Calculated properties

At the r2SCAN+rVV10 level, a surface Zn atom (bonded to 3 F and O, and to F of the adsorbate; 1.2 Å below the adsorbate-free surface's top heavy atom) beside reacted NF3 (split into NO (with O from the slab, with no bond to the surface) and 3 × F (on Zn)) on fluorinated ZnO(10-10) surface of wurtzite, 11.9 F per nm² (coverage 0.75 per nm²) (remark: the surface is metastable, as it has a lower form; other products may be lower) shows a shortest Zn–F bond length of 1.93 Å, a largest bonded Zn–F distance of 2.10 Å, a Zn–O bond length of 2.10 Å and a Zn(surface)-F(adsorbate) bond distance of 2.07 Å.